Simulation summary

Compound & Case & Method & Narrowest C–Si–O angle [deg] & Maximum bond angle θ(C-Si-O) [deg] & Angle subtended at Si by two O atoms [deg] \\
\hline
gaseous SiMe3(hfac)⁻ & doublet, anion of: (hexafluoroacetylacetonato)trimethylsilane & ωB97X-D3(BJ) & 74 & 175 & 69 \\